Task: estimate the optB88-vdW result for SnHfSe$_4$ (space group P$\bar{3}$m1).
Answer: bulk modulus 33 GPa

Q: What does PBE+D3(BJ) give for PtSSe (space group C2/m) (uniaxial [001] strain of -0.5%)?
A: The lattice constant a is 11.56 Å, the lattice constant b is 3.672 Å, the lattice constant c is 6.313 Å, the density is 9.016 g/cm³, the mean distance to the nearest neighbour is 2.432 Å and the shortest distance from S to its first shell of neighbours is 2.385 Å.

Q: What does vdW-DF give for AlB6As7 (space group Fmm2) (remark: doubtful: it includes the strain energy of another functional's geometry)?
A: The energy of formation is 0.40 eV per atom.

Task: estimate the revPBE result for AuInSb$_2$ (space group P3m1).
Answer: density of states within about 0.2 eV of the Fermi level 0.633 states/eV per atom and mean Fermi velocity 5.458 10⁵ m/s